Calculated properties

- LaPdSi (lanthanum palladium silicide) [P63/mmc], (11-20)-oriented surface, film thickness 4.2 Å: r2SCAN+rVV10+SOC surface energy 1.51 J/m²
- CaPb2Te3 (calcium lead telluride) [P-3m1], (10-10)-oriented surface, film thickness 11.8 Å: DFT-r2SCAN surface energy 0.48 J/m²
- intermetallic YHfNi2Al4 (010) [Amm2], film thickness 8.1 Å: DFT-HSE06 (remark: doubtful: it includes the strain energy of another functional's geometry) surface energy 1.91 J/m²
- ThTlTe2Br (001) [P21/m], film thickness 9.1 Å: MACE-MPA-0 (machine-learned potential) surface energy 0.06 J/m²
- Mg2La3In [P4/mmm], (110) surface, 11.0 Å film: HISS (remark: doubtful: it includes the strain energy of another functional's geometry) surface energy 0.83 J/m²
- MgZr3Co2 [P4/mmm], (101) surface, 5.9 Å film: DFT-HSE06 (remark: doubtful: it includes the strain energy of another functional's geometry) surface energy 2.22 J/m²
- intermetallic FeCo8 (100) [I4/mmm], film thickness 14.8 Å: PET-OMat-S (machine-learned potential) surface energy 2.55 J/m²
- intermetallic ZrNi2Sn (10-10) [P63/mmc], film thickness 11.0 Å: DFT-PBEsol surface energy 2.32 J/m²